triclinic C22H18Cu4I4N4S2 (P-1)
functional: r²SCAN+rVV10
calculated energy band gap: 1.23 eV